Calculated properties

r2SCAN+rVV10 gives C4H6N10 (No. 14) a mean Bader basin volume (C) of 4.9 Å³, a mean Bader basin volume (H) of 2.8 Å³ and a mean Bader basin volume (N) of 13.9 Å³.
r2SCAN+rVV10 gives intermetallic Ba3Pt2Bi4 (No. 12) a mean Bader basin volume (Ba) of 28.8 Å³, a mean Bader basin volume (Pt) of 32.3 Å³ and a mean Bader basin volume (Bi) of 37.1 Å³.
r2SCAN predicts that Li6HgSn (R-3m) has a mean Bader basin volume (Li) of 4.0 Å³, a mean Bader basin volume (Hg) of 55.4 Å³ and a mean Bader basin volume (Sn) of 60.9 Å³.
r2SCAN gives intermetallic CaAg10Ga2 (No. 69) a mean Bader basin volume (Ca) of 14.8 Å³, a mean Bader basin volume (Ag) of 19.3 Å³ and a mean Bader basin volume (Ga) of 16.0 Å³.
r2SCAN+rVV10 gives C15H17N3O2 (No. 4) a mean Bader basin volume (C) of 9.1 Å³, a mean Bader basin volume (H) of 6.3 Å³, a mean Bader basin volume (O) of 18.2 Å³ and a mean Bader basin volume (N) of 10.4 Å³.
r2SCAN gives BaSrHfO4 (I4mm) a mean Bader basin volume (Ba) of 23.5 Å³, a mean Bader basin volume (Sr) of 17.9 Å³, a mean Bader basin volume (Hf) of 9.6 Å³ and a mean Bader basin volume (O) of 15.2 Å³.
r2SCAN+U predicts that K2FeMo2O8·2H2O (No. 2) has a mean Bader basin volume (K) of 19.6 Å³, a mean Bader basin volume (Fe) of 9.7 Å³, a mean Bader basin volume (Mo) of 11.1 Å³, a mean Bader basin volume (O) of 17.5 Å³ and a mean Bader basin volume (H) of 1.8 Å³.
r2SCAN predicts that CaY2O4 (calcium yttrium oxide) (No. 63) has a mean Bader basin volume (Ca) of 12.2 Å³, a mean Bader basin volume (Y) of 12.4 Å³ and a mean Bader basin volume (O) of 15.4 Å³.
r2SCAN+U predicts that BaGd2CoO5 (Immm) has a mean Bader basin volume (Ba) of 23.5 Å³, a mean Bader basin volume (Gd) of 14.4 Å³, a mean Bader basin volume (Co) of 8.9 Å³ and a mean Bader basin volume (O) of 13.4 Å³.
r2SCAN predicts that Y3Zn3Si2 (yttrium zinc silicide) (No. 63) has a mean Bader basin volume (Y) of 16.9 Å³, a mean Bader basin volume (Zn) of 21.8 Å³ and a mean Bader basin volume (Si) of 25.4 Å³.
r2SCAN predicts that intermetallic BaRh2In3 (No. 63) has a mean Bader basin volume (Ba) of 28.8 Å³, a mean Bader basin volume (Rh) of 22.4 Å³ and a mean Bader basin volume (In) of 22.7 Å³.
r2SCAN gives K2Sn2O3 (potassium tin oxide) (No. 199) a mean Bader basin volume (K) of 19.8 Å³, a mean Bader basin volume (Sn) of 28.1 Å³ and a mean Bader basin volume (O) of 16.8 Å³.